Calculated properties

| Compound | Symmetry | Case | Theory | Remark | Result |
|---|---|---|---|---|---|
| YTi2S4I | P4/mmm | ε_biax = -1% in the (001) plane | r²SCAN | - | cell volume per atom 25.5 Å³ per atom |
| Y2PdMn3Sn4 | P-4m2 | - | HSE06 | - | cell volume per atom 23.3 Å³ per atom |
| Na2SiMoN4 | I-4 | - | HSE06 | - | computed minimum direct energy gap 3.722 eV; modulus of rigidity (Hill average) 50.98 GPa; aggregate Young's modulus Y (VRH) 127.3 GPa; c11 160.2 GPa; c12 28.68 GPa; c13 65.20 GPa |
| V2Mn4GeSi | P4/mmm | P4/mmm chemical order, 100% hetero-pairs | PBEsol | - | N(E) within ~0.4 eV of E_F 0.733 states/eV per atom; spin polarisation of the electronic states near the Fermi level -39.44 %; maximum site-projected spin moment 0.599 μ_B |
| Pb3Sn2CdTe6 | C2/m | P = 1 GPa | HSE06 | - | maximum first-shell Cd–neighbour separation r_max 3.084 angstrom; volumetric change -2.166 % |
| Hf3VCo4 | P4/mmm | - | r²SCAN | - | total magnetic moment per atom 0.63 Bohr magnetons per atom |
| Mo3P2 | P4/mbm | - | rev-vdW-DF2 | doubtful: it includes the strain energy of another functional's geometry | heat of formation -0.29 eV per atom |
| α-Zn3P2 | P42/nmc | ε_biax = -1% in the (001) plane | PBEsol | doubtful: the gap is so narrow that the bands may be inverted | directionally averaged hole effective mass (harmonic mean) 0.202 m_e |
| Hf3Mn2Pd | P4/mmm | - | WC | - | computed E_gap 0.00 eV |
| InAl4AsPSb3 | P1 | P1 order with 60% unlike pairs | r²SCAN | - | cell volume per atom 27.0 Å³ per atom |
| TlNiScF6 | P312 | - | PBEsol | without LO-TO splitting | maximum zone-center phonon frequency (no LO-TO splitting) 476 1/cm |
| HfCuSi | P63/mmc | - | PBEsol | - | cell volume per atom 15.0 Å³ per atom |